amorphous Al2O3 film surface with an areal OH density of 7.2/nm², reaction O-H* + MoO2(acac)2 → O-MoO2(acac)* + Hacac (MoO2(acac)2 = bis(acetylacetonato)dioxomolybdenum) at a full inhibitor layer of acetylacetone (enol) (bound by Hacac + OH* → C5H7O2* + H2O; 3.6 per nm²), surface cell area 1.11 nm² by r2SCAN+rVV10 (remark: not checked against measurements; one patch of a glass that a learned potential made; the slab has a lower form) => transition-state energy (relative to the separated reactants) 1.62 eV, reaction energy (from the separated reactants to the adsorbed products) -0.07 eV, reaction energy (from the separated reactants to the separated products) 0.22 eV